Computed values

HSE06@PBE run on orthorhombic Sb2Se3 [Pnma], isolated sheet, 1 layer finished: computed electronic band gap = 1.3 eV [lab value: bulk Sb2Se3 (orthorhombic, Pnma): band gap = 1.2 eV (0 K, approximate)]
DFT (PBEsol) run on Si [I41/amd], under -0.8% of biaxial strain in the (001) plane finished: computed max. energy gap near EF = 0.409 eV, computed highest occupied to lowest unoccupied eigenvalue gap = 0.409 eV [lab value: unstrained Si (diamond, Fd-3m): band gap = 1.17 eV]
mBJ run on ordered Sn1.5Si1.5N4 [P-6], substitutional carbon impurity at the nitrogen site (next to 3 Si), 1 in 16 finished: net spin magnetic moment per cell = 1 μ_B, maximum local spin moment = 0.424 μ_B
r2SCAN meta-GGA run on Li8SO3 [Pm-3m] (remark: doubtful: the cell and its end members may not have kept one structure) finished: Li2O–Li2S mixing energy (Fm-3m endmembers as reference) = 123.3 meV/atom
DFT (PBE) run on PtNiTe2 [P-3m1], (10-10) surface, 7.2 Å film finished: E_surf = 0.3 J m⁻²
DFT-LDA run on PdSe2 [Pa-3] finished: enthalpy of formation = -0.3 eV per atom
DFT (PBEsol) run on TaSiC2 [P63mc] finished: unit-cell parameter a = 3.188 angstrom, cell parameter along the c axis = 11.04 angstrom
r2SCAN meta-GGA run on zinc-blende Si0.5Ge0.5 [F-43m] finished: bulk modulus B = 84 GPa
HSE06@PBE run on ordered In0.5Al0.5P0.5As0.5(11-20) surface [R3m], 8.1 Å film finished: computed electronic band gap = 1.9 eV
DFT-LDA run on Ge3Sn2SiN8 [C2] finished: electron effective mass m* = 0.21 m0
AM05 run on Cu6Ca2P5 [I4/mmm] finished: DOS within ~0.4 eV of EF = 0.196 states/eV per atom
PBE0@PBE run on InAlO3 [C2/m], (100) surface, 18.9 Å film finished: computed smallest valence-to-conduction band gap at the same k-point = 4.889 eV
DFT (PBEsol) run on ScInGa2O6 [R3] finished: ScIn3O6–ScGa3O6 mixing energy (R3 endmembers as reference) = 7.411 meV/atom
HSE06 hybrid DFT run on ScGe2SbS5 [P3m1], isolated sheet, 1 layer finished: computed electronic band gap = 1.1 eV
PET-OMat-S+D3(BJ) (machine-learned potential) run on HfNI [R-3m], sheet, 1 layer finished: cleavage energy Ecl = 0.4 J m⁻²
r2SCAN+D3(BJ)-ATM run on ordered In0.5Ga0.5N(010) surface [Cm], 5.0 Å film finished: E_vac − E_CBM = 4.6 eV
r2SCAN meta-GGA run on ordered In0.75Ga0.25Sb(010) surface [Cm], 9.3 Å film finished: computed electronic band gap = 0.9 eV
MACE-MPA-0 (machine-learned potential) run on ScNbSi2 [Pmc21], (010) surface, 15.6 Å film finished: E_surf = 1.9 J m⁻²
HSE06@PBE run on zinc-blende GaAs(110) surface, 10.2 Å film finished: computed electronic band gap = 1.4 eV [lab value: bulk GaAs (F-43m): band gap = 1.42 eV (300 K, bulk)]
WC run on beta-ZrSi(010) surface [Cmcm], 14.9 Å film finished: DOS within ~0.2 eV of EF = 0.688 states/eV per atom
PET-OMat-S (machine-learned potential) run on ordered NaBr0.5Cl0.5 [P4/mmm] finished: modulus of rigidity (Hill average) = 12.81 GPa, E_VRH = 31.99 GPa, NaCl–NaBr mixing energy (Fm-3m endmembers as reference) = 11.08 meV/atom, Poisson's ratio from the Hill-averaged bulk and shear moduli = 0.249, polycrystalline longitudinal sound velocity = 3.810 km/s, aggregate shear-wave velocity VS = 2.203 km/s
SevenNet-0 (machine-learned potential) run on beta-GaAlO3 finished: maximum zone-centre phonon frequency ω_max of the modelled cell = 759.4 cm^-1, Ga2O3–Al2O3 mixing energy (C2/m endmembers as reference) = 7.292 meV/atom
r2SCAN meta-GGA run on NaLuSSe(110) surface [I41md], 11.9 Å film finished: IP = 5.1 eV
DFT (PBEsol) run on InSc2N3, film, in (001) orientation,, about 10 Å thick ({110} on the underlying cubic axes), with Y for the outermost Sc finished: ⟨dNN⟩ = 2.207 angstrom, thickness between the outermost atoms = 8.160 angstrom, distance from a substituted site to the nearest host atom in the film = 2.245 angstrom